DFT results

Na8CdIn6TiS16 (P2/m) by HSE06 => theoretical band-gap energy 1.60 eV
Mo2Mn3Ge (P63/mmc) by r2SCAN => volumetric mass density 8.84 g/cc, E_compound − E_competing phases 88 meV/atom, E_coh 4.16 eV atom⁻¹, DOS at EF 0.77 per eV per atom
FeRh2Sn2Ti2 (#115) by r2SCAN => ΔHf -0.58 eV atom⁻¹
Si5Sn (#10) by r2SCAN => ΔHf 0.05 eV atom⁻¹
FeNi2 (Cmcm) by r²SCAN with spin-orbit coupling in second variation => orbital magnetic moment of the most magnetic atom (r2SCAN) 0.053 μ_B
CaOPbSr2 (#123) by r²SCAN+rVV10 => atomic volume 25.6 Å³ per atom
Fe3H (#129) by r2SCAN => net magnetic moment μ 1.95 μB per atom
Hf2In2P2Se12 (#2) by r2SCAN => volumetric mass density 5.40 g/cc, E_compound − E_competing phases 42 meV/atom, E_coh 3.76 eV atom⁻¹
BS3Sr (#2), non-spin-polarized by r2SCAN => theoretical minimum direct energy gap 3.11 eV
cobaltic fluoride (#65), bands: r2scan by constrained RPA (on r²SCAN's bands without spin) => U_cRPA (frontier d bands) 5.1 eV, on-site exchange interaction J of the frontier d bands in the constrained random-phase approximation 0.47 eV, U/W for the frontier d manifold in the constrained random-phase approximation 1.03
NiSi9 (#164) by r2SCAN => E_compound − E_competing phases 7 meV/atom
Bi2O7W (#8) by r²SCAN+rVV10 => ΔHf -1.67 eV atom⁻¹
GaO6TeY (#4) by r2SCAN => net magnetic moment μ 0.00 μB per atom
FePdSi (#62) by r2SCAN => net magnetic moment μ 0.00 μB per atom
FeO5ScZn2 (#194) by r²SCAN+U => ΔHf -2.31 eV atom⁻¹
BiIrO6PtRh (#10) by r2SCAN => volumetric mass density 10.93 g/cc, E_compound − E_competing phases 37 meV/atom, E_coh 4.69 eV atom⁻¹, DOS at EF 0.37 per eV per atom